Relaxed structures from a DFT study of the gas-phase abstraction SiH(N(CH3)2)3 + F → Si(N(CH3)2)3 + HF

They can include metastable forms and fragments. Learned potentials proposed many of the starting structures.

The products' complex (6 C, 1 F, 19 H, 3 N and 1 Si atoms, doublet), relaxed in ωB97X-D3(BJ):
30
pbc="F F F"
C 1.02 1.497 -1.824
H 0.556 2.011 -2.681
H 1.002 2.182 -0.965
H 2.071 1.273 -2.08
N 0.257 0.281 -1.508
C 0.203 -0.619 -2.665
H 1.213 -0.844 -3.051
H -0.385 -0.158 -3.476
H -0.276 -1.569 -2.392
Si 0.631 -0.469 0.062
H -1.176 0.993 -1.283
N -0.691 -1.483 0.47
C -0.566 -2.31 1.659
H -0.629 -3.387 1.415
H -1.366 -2.079 2.387
H 0.402 -2.131 2.152
C -1.945 -1.68 -0.233
H -2.068 -0.956 -1.045
H -2.795 -1.533 0.458
H -2.025 -2.703 -0.648
N 0.852 0.729 1.269
C 2.142 1.322 1.561
H 2.402 1.213 2.631
H 2.931 0.829 0.972
H 2.16 2.402 1.322
C -0.253 1.307 2.017
H -0.098 1.197 3.107
H -0.366 2.384 1.796
H -1.194 0.81 1.746
F -2.011 1.494 -1.173
